With PW91, we obtain for the (11-20) surface of delafossite CuInO2 in R-3m (10.1 Å film) an electron affinity of 4.5 eV.
With LDA, we obtain for the (001) surface plane of clausthalite (lead selenide) (film 9.4 angstroms in thickness) an ionization potential of 4.6 eV.